Calculated properties

| Compound | Symmetry | System | Functional | Result |
|---|---|---|---|---|
| ruthenium rhodium arsenide RuRh7As4 | P-43m | (111) surface, slab: large | the study of adsorption in BEEF-vdW (on RPBE's structures) | Bayesian error estimate σ for the adsorption energy of hydrogen (BEEF-vdW) 0.08 eV; Bayesian error estimate σ for the adsorption energy of sulfur (BEEF-vdW) 0.16 eV; σ_BEEF-vdW(ΔE_ads(H) − ΔE_ads(S)) 0.12 eV |
| cesium zinc telluride Cs4ZnTe5 | C2/c | - | r2SCAN+rVV10 | G-modulus 8 GPa; modulus of elasticity 21 GPa |